DFT results

compound, case, functional, remark, result
InGaZnO4 with an amorphous structure, "O atom (bonded to 2 In and 1 Zn; 3.17 Å from the defect) at an O vacancy (charge +2; the missing O was bonded to 2 In and 2 Zn; nearest metals Zn at 2.2 Å, In at 2.3 Å, In at 2.4 Å, Zn at 2.5 Å and Zn at 3.4 Å)", r2SCAN, such values missed their lab check; a learned potential made the glass, ¹⁷O quadrupolar coupling constant C_Q 4.19 MHz; electric field gradient asymmetry parameter 0.28
"In-Ga-Zn oxide (amorphous, 3:1:2 metal atomic ratio)", "O atom (bonded to 2 In and 1 Zn; to 3 In and 1 Zn without the defect; 2.74 Å from the defect) at interstitial H (charge +1; as a hydroxyl; nearest metals Zn at 2.5 Å, Ga at 2.5 Å, In at 2.6 Å, In at 2.8 Å and In at 2.9 Å)", HSE06 on r2SCAN geometries, such values missed their lab check; a learned potential made the glass, ¹⁷O quadrupolar coupling constant C_Q 5.75 MHz